First-principles data

RPBE on rescaled r²SCAN geometries predicts that a freestanding 1.06 nm thick membrane with (100) surface orientation, made of TiN [Fm-3m] (slab of 5 atomic layers, ordered Cl adlayer (5.6 atoms/nm²) on the top surface) (remark: not checked against measurements) has an energy of adsorption per chlorine atom from 1/2 Cl2, negative when bound, neglecting zero-point vibrations of -1.88 eV. PBEsol on rescaled r²SCAN geometries predicts that a freestanding 1.13 nm thick membrane with (110) surface orientation, made of CoSi2 [Fm-3m] (slab of 6 atomic layers, ordered Cl adlayer (5 atoms/nm²) on the top surface) (remark: not checked against measurements) has an energy of adsorption per chlorine atom from 1/2 Cl2, negative when bound, neglecting zero-point vibrations of -1.91 eV. PBEsol on rescaled r²SCAN geometries predicts that a freestanding 1.09 nm thick membrane with (112) surface orientation, made of NbP [I41md] (10 atomic planes, different top and bottom terminations (top: Nb), ordered array of 3.4 Cl adatoms per nm² on the upper surface) (remark: not checked against measurements) has an energy of adsorption per chlorine atom from 1/2 Cl2, negative when bound, neglecting zero-point vibrations of -3.19 eV.